Computed values

At the PBEsol level, w-BN (#186) (ε_[0001] = +1%, uniaxial) shows a lowest zone-center optical phonon frequency (negative if imaginary) of 467.1 cm^-1 and an orientationally averaged electronic relative permittivity ε_r,∞ of 4.660. As measured, unstrained BN (phase not stated) has an electronic permittivity of 4.5 (optical dielectric constant).
According to SevenNet-0 (machine-learned potential), orthorhombic Ga2Fe3Mn3 (#38) has a lowest zone-center optical phonon frequency (negative if imaginary) of 68.77 cm^-1.
At the PBE level, Hf3Ge2 (P4/mbm) shows a lowest zone-center optical phonon frequency (negative if imaginary) of 90.75 cm^-1.
At the SevenNet-l3i5+D3(BJ) (machine-learned potential) level, NaLi7O4 (Cm) shows a lowest zone-center optical phonon frequency (negative if imaginary) of 182.6 cm^-1.
According to SevenNet-l3i5+D3(BJ) (machine-learned potential), stannite-type SnZnAg2S4 (shear strain of +1.8% between the [110] and [001] directions) has a lowest zone-center optical phonon frequency (negative if imaginary) of 44.67 cm^-1.
At the PBEsol level, rhombohedral ordered Ge0.75Si0.25 (#160) (under biaxial strain of -2.25% in the (0001) plane) shows a lowest zone-center optical phonon frequency (negative if imaginary) of 66.07 cm^-1.
At the PBE level, CuAu-ordered GaP0.5As0.5 shows a lowest zone-center optical phonon frequency (negative if imaginary) of 88.81 cm^-1.
According to PET-OMat-S+D3(BJ) (machine-learned potential), rhombohedral In2S3 (#166) has a lowest zone-center optical phonon frequency (negative if imaginary) of -81.34 cm^-1.